Computed values

HSE06 predicts that triclinic Mo$_{3}$WOs$_{2}$Te$_{8}$ (P1) has a hole effective mass (harmonic mean over directions) of 0.465 m_0 and a ΔH$_{mix}$ relative to Mo$_{2}$OsTe$_{4}$ (P$\bar{1}$) and W$_{2}$OsTe$_{4}$ (P$\bar{1}$) of -1.921 meV per atom.
GGA-PBEsol predicts that trigonal YTlGeBr$_{6}$ (P312) has a hole effective mass (harmonic mean over directions) of 1.715 m_0, an isotropic shear modulus μ (Hill approximation) of 5.66 GPa, a VRH Young's modulus of 15.16 GPa, an elastic stiffness coefficient c$_{11}$ of 31.66 GPa and an elastic stiffness coefficient c$_{12}$ of 19.13 GPa.
r²SCAN+rVV10 predicts that trigonal TiSi$_{2}$C$_{3}$ (P3m1) (remark: doubtful) has a hole effective mass (harmonic mean over directions) of 0.775 m_0.
r²SCAN gives monoclinic Pb$_{2}$Sn$_{2}$HgS$_{5}$ (Cm) (remark: doubtful) a hole effective mass (harmonic mean over directions) of 0.646 m_0.